With r2SCAN, we obtain for intermetallic Zr2Ni3Rh3 (Pmmm) a formation energy per atom of -0.6 eV per atom.
Calculations on B2O3 (R-3c) with PBE yield a formation energy per atom of -1.5 eV per atom. Experimentally, B2O3 (phase not stated) has a formation enthalpy of -1260 kJ/mol (298 K).
With PBE, we obtain for MgZr (P-6m2) a formation energy per atom of 0.1 eV per atom.
With r2SCAN, we obtain for CaMg5Te2O12 (P1) a formation energy per atom of -2.4 eV per atom.
With r2SCAN, we obtain for intermetallic Fe4Ga (R-3m) a formation energy per atom of -0.1 eV per atom.
With r2SCAN+U, we obtain for NbMoO2F4 (P-1) a formation energy per atom of -3.0 eV per atom.
With r2SCAN+rVV10, we obtain for ZrSeS (P3m1) a formation energy per atom of -1.7 eV per atom.
Calculations on spinel ZnGa2O4 (Fd-3m) with HSE06 yield a formation energy per atom of -1.9 eV per atom.
With r2SCAN+rVV10, we obtain for lithium titanium chloride (LiTiCl4) (I-4m2) a formation energy per atom of -2.0 eV per atom.
Calculations on intermetallic Zr4W3 (P6/mmm) with PBE yield a formation energy per atom of 0.0 eV per atom.
With r2SCAN+rVV10, we obtain for potassium lead selenide (K2Pb2Se3) (C2/c) a formation energy per atom of -0.9 eV per atom.
With r2SCAN, we obtain for IrTe2 (iridium ditelluride) (Pa-3) a formation energy per atom of -0.2 eV per atom.
With r2SCAN+rVV10, we obtain for AgAlSiO4 (R-3m) a formation energy per atom of -2.5 eV per atom.
With r2SCAN+U, we obtain for Sr2MnNF5 (C2/m) a formation energy per atom of -3.0 eV per atom.
Calculations on Ba3Pb4Te5Se2 (R3m) with r2SCAN+rVV10 yield a formation energy per atom of -1.2 eV per atom.
With r2SCAN+U, we obtain for indium vanadium oxide (InVO3) (R3c) a formation energy per atom of -2.2 eV per atom.
Calculations on calcium titanium oxide (Ca3Ti2O7) (I4/mmm) with HSE06 yield a formation energy per atom of -3.2 eV per atom. Measurements on Ca3Ti2O7 (Cmc21) find a formation enthalpy of -3950.5 kJ/mol (298 K).
Calculations on ε-lutetium sulfide with r2SCAN yield a formation energy per atom of -2.3 eV per atom.
With r2SCAN, we obtain for yttrium nickel silicide (Y2Ni2Si) (Immm) a formation energy per atom of -0.6 eV per atom.
Calculations on ZnAlPSe (Pmn21) with r2SCAN yield a formation energy per atom of -0.8 eV per atom.
Calculations on intermetallic Co2RhPt (P4/mmm) with r2SCAN yield a formation energy per atom of -0.1 eV per atom.
With r2SCAN, we obtain for MgMn4Ni4Pt (R-3m) a formation energy per atom of -0.3 eV per atom.
Calculations on TlSbSe2 (R3m) with r2SCAN yield a formation energy per atom of -0.4 eV per atom.
Calculations on VF3 (P6/mmm) with r2SCAN+U yield a formation energy per atom of -3.2 eV per atom. Experimentally, VF3 (R-3c) has a formation enthalpy of -3.46 eV/atom (298 K).